First-principles data

1. Cs3Bi3PaSe8 [R-3m]: r²SCAN+rVV10 volume per atom 35.4 A^3/atom